Simulation summary

When BaRuN3 [Cmcm] is calculated with PET-OMAD-S (machine-learned potential) (remark: without LO-TO splitting), the top zone-centre optical mode is 1453 cm^-1.
When TiZr$_3$SiGe [P$\bar{6}$m2] is calculated with MACE-MPA-0 (machine-learned potential) (remark: without LO-TO splitting), the top zone-centre optical mode is 307 cm^-1.
We ran PET-OMAD-S (machine-learned potential) on Sc$_6$AlGaN$_8$ [C2] (remark: without LO-TO splitting) and found that its top zone-centre optical mode is 669 cm^-1.
When Ca$_3$MgW$_4$O$_{16}$ [C2] is calculated with MACE-MPA-0 (machine-learned potential) (remark: without LO-TO splitting), the top zone-centre optical mode is 843 cm^-1.
We ran BEEF-vdW on CaZrSeO$_6$ [P312] (remark: without LO-TO splitting) and found that its top zone-centre optical mode is 650 cm^-1.
When C$_{18}$H$_{10}$F$_2$N$_2$O$_4$ [P$\bar{1}$] (under 1 GPa) is calculated with rVV10 (remark: without LO-TO splitting), the top zone-centre optical mode is 3185 cm^-1.
We ran GGA-PBEsol on Ru$_2$CuAl$_3$ [P4/mmm] (remark: without LO-TO splitting) and found that its top zone-centre optical mode is 377 cm^-1.
We ran DFT-LDA on Sc$_2$N$_3$ [P$\bar{3}$m1] (lattice parameters set to U$_2$N$_3$ values) (remark: without LO-TO splitting) and found that its top zone-centre optical mode is 374 cm^-1.
When SrGeSb$_2$O$_8$ [C2/m] is calculated with MACE-MPA-0 (machine-learned potential) (remark: without LO-TO splitting), the top zone-centre optical mode is 776 cm^-1.
When TaNb$_2$VN$_4$ [Pmm2] ((001) plane strained biaxially by +2%) is calculated with GGA-PBEsol (remark: without LO-TO splitting), the top zone-centre optical mode is 631 cm^-1.
When C$_9$H$_7$As$_3$ [P$\bar{1}$] (under 4 GPa) is calculated with rVV10 (remark: without LO-TO splitting), the top zone-centre optical mode is 3152 cm^-1.
We ran HSE06+D3(BJ) on SbPOCl8 [Pnma] (remark: without LO-TO splitting) and found that its top zone-centre optical mode is 1178 cm^-1.
We ran PET-OMat-S (machine-learned potential) on V$_6$WMn [Cmmm] (remark: without LO-TO splitting) and found that its top zone-centre optical mode is 306 cm^-1.
We ran PET-OMat-S (machine-learned potential) on Ir$_2$Co$_5$ [R$\bar{3}$m] (remark: without LO-TO splitting) and found that its top zone-centre optical mode is 265 cm^-1.
We ran PET-MAD-S 1.6 (machine-learned potential) on TaAgZn$_6$ [P4/mmm] (remark: without LO-TO splitting) and found that its top zone-centre optical mode is 206 cm^-1.
When NbTi$_2$Si$_2$C$_5$ [P3m1] is calculated with HSE (remark: without LO-TO splitting), the top zone-centre optical mode is 786 cm^-1.
When Ge$_8$Bi$_2$AsP$_3$ [Pm] is calculated with MACE-MPA-0 (machine-learned potential) (remark: without LO-TO splitting), the top zone-centre optical mode is 204 cm^-1.
We ran PET-MAD-S 1.6 (machine-learned potential) on Mo$_6$SnPb [P4/mmm] (remark: without LO-TO splitting) and found that its top zone-centre optical mode is 242 cm^-1.
When Zr$_2$HgAl [P4/mmm] is calculated with DFT-LDA (remark: without LO-TO splitting), the top zone-centre optical mode is 326 cm^-1.
We ran MACE-MPA-0 (machine-learned potential) on LaPtAs [I41md] (remark: without LO-TO splitting) and found that its top zone-centre optical mode is 197 cm^-1.
When CdBe$_2$S$_2$Se [R3m] is calculated with r²SCAN (remark: without LO-TO splitting), the top zone-centre optical mode is 603 cm^-1.
When NiPtSe$_2$ [Pnnm] is calculated with MACE-MPA-0 (machine-learned potential) (remark: doubtful: it relaxed to a cell whose proportions differ from the given one's by over 8%; without LO-TO splitting), the top zone-centre optical mode is 210 cm^-1.
We ran GGA-PBEsol on LaPdCuZn [R3m] (remark: without LO-TO splitting) and found that its top zone-centre optical mode is 206 cm^-1.
When BiAlPAs [Cm] is calculated with MACE-MPA-0 (machine-learned potential) (remark: without LO-TO splitting), the top zone-centre optical mode is 374 cm^-1.
When Zr$_3$VC$_3$N [R3m] is calculated with GGA-PBEsol (remark: without LO-TO splitting), the top zone-centre optical mode is 662 cm^-1.
We ran CHGNet 0.3.0 (machine-learned potential) on CoIn$_2$SiO$_6$ [R3] (remark: without LO-TO splitting) and found that its top zone-centre optical mode is 659 cm^-1.
We ran PET-OMAD-S (machine-learned potential) on B5PN2Sb2 [I-4m2] (remark: without LO-TO splitting) and found that its top zone-centre optical mode is 831 cm^-1.
We ran GGA-PBEsol on AgCuS [Cmcm] (-3% biaxial strain in (001), no Poisson relaxation) (remark: without LO-TO splitting) and found that its top zone-centre optical mode is 348 cm^-1.
When PtAuPb2 [P-3m1] is calculated with PET-OMat-S (machine-learned potential) (remark: without LO-TO splitting), the top zone-centre optical mode is 151 cm^-1.
When Co$_4$Pd$_3$Ni$_3$ [P3m1] is calculated with GGA-PBEsol (remark: without LO-TO splitting), the top zone-centre optical mode is 306 cm^-1.
When HgPbSeTe [R3m] is calculated with GGA-PBEsol (remark: without LO-TO splitting), the top zone-centre optical mode is 144 cm^-1.
When KHfS$_2$ [R$\bar{3}$m] is calculated with PET-OMAD-S (machine-learned potential) (remark: without LO-TO splitting), the top zone-centre optical mode is 327 cm^-1.